Calculated properties

Q: What does r2SCAN meta-GGA give for a neutral titanium vacancy in tetragonal ordered PbZr0.25Ti0.75O3 in I4mm (Wyckoff 2a, (x, y, z) = (0, 0, 0.77), Ti-rich chemical potentials)?
A: The formation enthalpy is 12.56 eV.

Q: What does r2SCAN meta-GGA give for a neutral Pt vacancy in pyrite-type PtSb2 in Pa-3 (Pt-rich)?
A: The formation enthalpy is 3.79 eV.

Q: What does r2SCAN meta-GGA give for a neutral yttrium vacancy in CrB-type YGe (under yttrium-rich conditions)?
A: The formation enthalpy is 3.19 eV.

Q: What does r2SCAN meta-GGA give for a neutral Ag vacancy in AgSbF6 in Ia-3 (Ag-rich)?
A: The formation enthalpy is 1.68 eV.

Q: What does r2SCAN meta-GGA give for a neutral manganese vacancy in tetragonal Mn3GeC in I4/mcm (Wyckoff 4a, (x, y, z) = (0, 0, 0.25), Mn-rich chemical potentials)?
A: The formation enthalpy is 1.62 eV.

Q: What does r2SCAN meta-GGA give for a neutral germanium vacancy in monoclinic Ge(TeO3)2 in P21/c (under germanium-rich conditions)?
A: The formation enthalpy is 9.67 eV.

Experimentally, Zr (β (bcc), Im-3m) has a vacancy formation energy of 1.75 eV.
Q: What does r2SCAN meta-GGA give for a neutral Zr vacancy in alpha-Zr in P63/mmc (Zr-rich)?
A: The formation enthalpy is 2.29 eV.

Task: estimate the r2SCAN meta-GGA result for a neutral boron vacancy in CuAl2-type Cr2B (under boron-rich conditions).
Answer: formation enthalpy 2.67 eV